Simulation summary

Crystal & Symmetry & Case & Theory & Remark & Electron effective mass [m₀] \\
\hline
trigonal Al$_{6}$Se$_{5}$S & P3m1, no. 156 & - & r2SCAN+D3(BJ) & - & 0.49 \\
BaHfSb2O8 & C2/m & -1.5% biaxial strain in the (001) plane & r2SCAN & - & 0.48 \\
rhombohedral Pb$_{4}$CdSe$_{3}$Te$_{2}$ & R$\bar{3}$m, no. 166 & - & optB88-vdW & - & 0.18 \\
InSiTe$_{3}$ & - & sheet, in-plane ε$_{xx}$ = ε$_{yy}$ = +1.5% & TASK & - & 0.38 \\
C6Br4F8N2O6 & P-1 & - & HSE06+D3(BJ) & doubtful & 5.94 \\
orthorhombic Al$_{2}$B$_{2}$N$_{3}$As & Imm2, no. 44 & - & rev-vdW-DF2 & - & 0.47 \\
tetragonal Na$_{3}$AlF$_{6}$ & I4/mmm, no. 139 & under 10 GPa & PBEsol & - & 0.59 \\
In2ZrCl6 & R-3 & on the lattice of In2ZrBr6 & rev-vdW-DF2 & - & 2.37 \\
orthorhombic In$_{2}$Al$_{3}$As$_{4}$Sb & Imm2, no. 44 & same cell size and shape as Ga$_{2}$Al$_{3}$As$_{4}$Sb & TASK & - & 0.26 \\
Mg2Pb3S3Se2 & Imm2 & at 6 GPa & r2SCAN & - & 0.29 \\
monoclinic S & C2/c, no. 15 & shear strain of +1.5% between the [010] and [001] directions & rev-vdW-DF2 & - & 0.39 \\
CO2 & Pnma & - & PBEsol+D3(BJ) & - & 0.78 \\
rhombohedral In$_{3}$Al$_{2}$P$_{3}$As$_{2}$ & R3m, no. 160 & -3.6% equibiaxial strain in (0001) & r2SCAN & doubtful & 0.34 \\
trigonal CsTlZn$_{2}$Sb$_{2}$ & P$\bar{3}$m1, no. 164 & - & r2SCAN & - & 0.24 \\
MgZrRhIn & F-43m & - & r2SCAN+rVV10 & - & 0.76 \\
tetragonal AgAl$_{3}$As$_{2}$Se$_{2}$ & P$\bar{4}$m2, no. 115 & - & r2SCAN+D4 & - & 0.17 \\